Calculated properties

amorphous In-Ga-Zn-O (In:Ga:Zn = 4:1:1), Zn atom (bonded to 4 O; 3.86 Å from the defect) at an O vacancy holding two H (charge 0; as two H on metals; the missing O was bonded to 3 In and 1 Zn; nearest metals In at 2.2 Å, Zn at 2.2 Å, In at 2.3 Å, In at 2.5 Å and Ga at 3.2 Å) / r2SCAN (remark: such values missed their lab check; a learned potential made the glass) / ⁶⁷Zn C_Q: -26.8 MHz / asymmetry parameter η of the electric field gradient tensor: 0.63
indium zinc oxide (amorphous, 5 In per 1 Zn), Zn atom (bonded to 4 O; 3.06 Å from the defect) at an O vacancy holding one H (charge +1; as H on metal; the missing O was bonded to 3 In; nearest metals In at 2.1 Å, In at 2.3 Å, In at 2.4 Å, Zn at 3.1 Å and In at 3.8 Å) / r2SCAN (remark: such values missed their lab check; a learned potential made the glass) / ⁶⁷Zn C_Q: -20.5 MHz / asymmetry parameter η of the electric field gradient tensor: 0.48
indium zinc oxide (amorphous, 2 In per 1 Zn), Zn atom (neighbours O at 1.92, 1.96, 2.00, 2.17 and 2.43 Å; nearest metal Zn at 2.92 Å; 2.42 Å from the defect) at interstitial H (charge +1; as a hydroxyl; nearest metals Zn at 2.4 Å, Zn at 2.5 Å, In at 2.6 Å, Zn at 2.6 Å and Zn at 3.0 Å) / HSE06 on r2SCAN geometries (remark: such values missed their lab check; a learned potential made the glass) / ⁶⁷Zn C_Q: 33.5 MHz / asymmetry parameter η of the electric field gradient tensor: 0.52
amorphous Ga-Zn oxide (Ga:Zn = 1:2), Zn atom (bonded to 4 O at 1.90 to 2.02 Å), defect-free, quenched sample 5 / r2SCAN with semicore states (remark: such values missed their lab check; a learned potential made the glass) / ⁶⁷Zn C_Q: -18.2 MHz
amorphous Ga-Zn oxide (Ga:Zn = 2:1), Zn atom (bonded to 4 O; 3.46 Å from the defect) at interstitial H (charge -1; as a hydroxyl; nearest metals Zn at 2.3 Å, Ga at 2.5 Å, Ga at 3.1 Å, Zn at 3.4 Å and Ga at 3.4 Å) / LAK on r2SCAN geometries (remark: such values missed their lab check; a learned potential made the glass; metals trap two of the electrons) / ⁶⁷Zn C_Q: 12.4 MHz
amorphous In-Ga-Zn-O (In:Ga:Zn = 2:1:3), Zn atom (bonded to 4 O; to 5 O without the defect; 2.40 Å from the defect) at an O vacancy (charge +2; the missing O was bonded to 1 In, 1 Ga and 2 Zn; nearest metals Zn at 2.2 Å, Ga at 2.3 Å, Zn at 2.4 Å, In at 2.6 Å and Zn at 3.4 Å) / HSE06 on r2SCAN geometries (remark: such values missed their lab check; a learned potential made the glass) / ⁶⁷Zn C_Q: 35.9 MHz
amorphous In-Ga-Zn oxide (In:Ga:Zn = 2:1:1), Zn atom (bonded to 3 O; to 4 O without the defect; 2.38 Å from the defect) at an O vacancy (charge 0; the missing O was bonded to 1 In, 2 Ga and 1 Zn; nearest metals Ga at 1.6 Å, Ga at 1.6 Å, In at 2.2 Å, Zn at 2.4 Å and In at 3.7 Å) / LAK on r2SCAN geometries (remark: such values missed their lab check; a learned potential made the glass) / ⁶⁷Zn C_Q: 53.0 MHz
gallium zinc oxide (amorphous, 1 Ga per 1 Zn), Zn atom (bonded to 4 O; 3.32 Å from the defect) at interstitial H (charge -1; as H on metal; nearest metals Zn at 1.6 Å, Zn at 1.8 Å, Ga at 3.1 Å, Ga at 3.2 Å and Zn at 3.3 Å) / LAK on r2SCAN geometries (remark: such values missed their lab check; a learned potential made the glass; usually not the lowest form at this charge) / ⁶⁷Zn C_Q: 32.6 MHz